Computed values

compound; method; remark; energy of dissociation at 0 K [eV]
Rh(PF3)4⁻(g) → Rh(PF3)3(g) + PF3⁻(g); ωB97M-V//ωB97X-D3(BJ); not checked against measurements; 5.46